First-principles data

Compound  Case  Functional  Remark  Core-level C 1s binding energy (from the vacuum level of the adsorbate-free surface, calibrated to one measured line) [eV]
silanol-terminated α-quartz SiO₂(0001) slab (geminal SiOH: 9.7 nm⁻²)  C atom (in C12H33N4Zr; bonded to 2 H, N and C; C-N 1.48 Å, C-C 1.51 Å) of reacted Zr(NEtMe)4 (turned into C12H33N4Zr (with H from the slab, on O)), coverage = 0.70/nm2  r²SCAN ΔSCF on r²SCAN+rVV10 geometries  its lab check passed, but had no case like this; other products may be lower  291.54